Computed values

With r2SCAN meta-GGA, we obtain for an olivine-type Mg2SnSe4(1 0 0) slab a surface energy σ of 0.32 J/m^2.

Calculations on a monoclinic AlSi3C3N(0 0 1) slab (Pm, monoclinic) with r2SCAN meta-GGA (remark: may be polar) yield a surface energy σ of 2.42 J/m^2.

With r2SCAN+rVV10, we obtain for an orthorhombic HgCd2Te3(1 3 2) slab (Imm2, orthorhombic) a surface energy σ of 0.33 J/m^2.

Calculations on a rhombohedral Hf2CO(0001) slab (R-3m, rhombohedral) with r2SCAN meta-GGA yield a surface energy σ of 1.10 J/m^2.

With r2SCAN meta-GGA, we obtain for the (1 1 4) surface plane of tetrarooseveltite (bismuth(III) arsenate) a surface energy σ of 0.64 J/m^2.

With r2SCAN meta-GGA, we obtain for the (111) surface of Zr2Co2In (P4/mbm) a surface energy σ of 1.88 J/m^2.

With r2SCAN meta-GGA, we obtain for a monoclinic Na4SnO3(0 1 0) slab (Cc, monoclinic) a surface energy σ of 0.55 J/m^2.

With DFT (PBEsol), we obtain for the (210) surface of TiW3P4 (Pm) a surface energy σ of 2.09 J/m^2.

Calculations on the (013) surface of LiRhSnO4 (Imma) with r2SCAN meta-GGA (remark: may be polar) yield a surface energy σ of 1.36 J/m^2.

With r2SCAN meta-GGA, we obtain for a tetragonal Li2EuSiS4(1 0 1) slab (I-42m, tetragonal) a surface energy σ of 0.62 J/m^2.

With r2SCAN+rVV10, we obtain for the (102) surface of RaY2O2 (I4/mmm) a surface energy σ of 0.75 J/m^2.

With DFT (PBEsol), we obtain for an orthorhombic Ag2Au3Zn3(1 1 0) slab (Immm, orthorhombic) a surface energy σ of 1.12 J/m^2.

Calculations on a tetragonal Co4Ru3(1 0 3) slab (I4/mmm, tetragonal) with r2SCAN meta-GGA yield a surface energy σ of 2.50 J/m^2.

With r2SCAN meta-GGA, we obtain for a rhombohedral Mo3N2(10-17) slab (R-3m, rhombohedral) a surface energy σ of 2.70 J/m^2.

With r2SCAN meta-GGA, we obtain for the (031) surface of BaHgIn (Imm2) a surface energy σ of 0.63 J/m^2.

With r2SCAN+rVV10, we obtain for a monoclinic Ba2Cu2ThTe5(1 0 -1) slab (C2/m, monoclinic) a surface energy σ of 0.36 J/m^2.

With r2SCAN meta-GGA, we obtain for a tetragonal CsFe2As2(0 0 1) slab (I4/mmm, tetragonal) a surface energy σ of 0.31 J/m^2.

Calculations on an orthorhombic Sr3SiO(1 1 0) slab (Pnma, orthorhombic) with r2SCAN meta-GGA yield a surface energy σ of 0.82 J/m^2.

Calculations on a tetragonal ordered Mg0.25Cd0.75Se(1 1 0) slab (I-42m, tetragonal) with r2SCAN meta-GGA yield a surface energy σ of 0.41 J/m^2.

Calculations on an orthorhombic Sc3Ir(0 3 1) slab (Pnma, orthorhombic) with r2SCAN meta-GGA yield a surface energy σ of 1.36 J/m^2.

Calculations on the (01-15) surface of Sr3(BO3)2 (R-3c) with r2SCAN meta-GGA yield a surface energy σ of 0.80 J/m^2.

Calculations on a monoclinic Ca2MnSnO6(1 0 -1) slab (P21/c, monoclinic) with r2SCAN+U yield a surface energy σ of 1.43 J/m^2.

With r2SCAN+rVV10, we obtain for a tetragonal CsZnBi(0 0 1) slab (P4/nmm, tetragonal) a surface energy σ of 0.15 J/m^2.

Calculations on the (001) surface of SrBON (P21/c) with r2SCAN meta-GGA yield a surface energy σ of 0.89 J/m^2.